Computed values

the activated complex of the gas-phase reaction in which SiHCl3 silylates NiCl2 to yield Ni(SiCl3)Cl and HCl (on the triplet surface) was studied in ωB97X-D3(BJ), where its Ni-Cl distance (breaking bond) equals 2.34 Å, its Mayer bond order (MBO) of the Ni–Cl bond being broken equals 0.56, its H-Si distance (breaking bond) equals 1.99 Å, its Mayer bond order (MBO) of the H–Si bond being broken equals 0.25, its Ni···Si separation in the nascent bond equals 2.35 Å and its Ni–Si Mayer bond order (forming bond) equals 0.64.